Computed values

A substitutional Sn impurity at the As site (Sn_As) (site 3 of 4) in Ga4Al3As4Sb3 [P1, No. 1] (1 of 8 replaced) was studied in PBEsol+D3 (remark: doubtful: it includes the strain energy of another functional's geometry), where its energy of substitution equals 1.32 eV.